Computed values

Within DFT-r2SCAN, the P-doped Σ27(115)[11̄0] STGB in fcc Cu (one solute atom per 1.00 nm²) (remark: not checked against measurements) is found to have an E(solute at its most stable site on either fracture surface) − E(solute on a substitutional site in bulk Cu) of -1.34 eV.